Calculated properties

According to MACE-MPA-0 (machine-learned potential), intermetallic V3Mo2Cr4 [P-3m1] (at 5 GPa) has a mean atomic volume of 13 A^3/atom.
At the MACE-MPA-0 (machine-learned potential) level, Zr2CoN2 (zirconium cobalt nitride) [I4/mmm] shows a mean atomic volume of 12 A^3/atom.